Computed values

| compound | system | method | remark | sublimation enthalpy at 298 K [kJ/mol] |
|---|---|---|---|---|
| solid Pd(C10H5F7NO)2 (C10H5F7NO has SMILES [O-]C(=Cc1ccccn1)C(F)(F)C(F)(F)C(F)(F)F) | molecular crystal, space group P21/c, 2 formula units per primitive cell | r2SCAN+rVV10//rev-vdW-DF2 | the same calculation in rev-vdW-DF2 missed its lab check on differences between like compounds | 181.8 |